DFT results

formula  case  functional  remark  ¹¹⁵In C_Q [MHz]
amorphous InGaZnO4  In atom (bonded to 6 O; 3.77 Å from the defect) at an O vacancy (charge +2; the missing O was bonded to 2 Ga and 1 Zn; nearest metals Ga at 1.6 Å, Zn at 1.9 Å, Zn at 2.5 Å, Ga at 2.8 Å and Zn at 3.1 Å)  HSE06 on r²SCAN geometries  such values missed their lab check, which had only other elements; a learned potential made the glass; includes a lasting rearrangement of the glass  -234